According to MACE-MPA-0 (machine-learned potential), rhombohedral O1 Y3 (R$\bar{3}$c, No. 167) has a volume of 23 Å³ per atom.